DFT results

Within r²SCAN, B1 Nb1 Ru3 (#221) (nonmagnetic calculation) is found to have a modulus of rigidity (G) of 181 GPa and an elastic modulus (E) of 448 GPa.

LiAuCl2 (P63/mmc) was studied in r2SCAN+D4, where its net magnetization equals 0.00 μB/atom.